Simulation summary

| formula | symmetry | system | theory | result |
|---|---|---|---|---|
| Mn2CoAl | F-43m | neutral vacant cobalt site, at the Co-rich extreme | DFT (r2SCAN) | formation energy 1.36 eV |
| CaY2O4 | Pnma | - | hybrid DFT (HSE06) | calculated least direct gap 5.32 eV |
| Sc3SiTe2 (01-12) surface | P-3m1 | - | the study of adsorption in HSE06+D4 (starting from r²SCAN's structures) | adsorption energy of H by HSE06+D4 -0.16 eV |
| IrB2 | Pmmn | dilute Ag solute | DFT (r2SCAN) | heat of solution of Ag 3.22 eV; heat of solution of Ag at saturation 3.22 eV; change of volume by one atom of Ag 2.6 Å³ |